Computed values

We ran DFT (PBEsol) on γ-cesium lead triiodide (Pnma, orthorhombic) and found that its polycrystalline shear modulus in the Voigt-Reuss-Hill approximation is 6.31 GPa, its Young's modulus E in the Hill approximation is 16.31 GPa, its ν<sub>VRH</sub> is 0.292, its polycrystalline longitudinal elastic wave velocity v<sub>l</sub> is 1.985 km s⁻¹ and its polycrystalline transverse sound velocity is 1.075 km s⁻¹.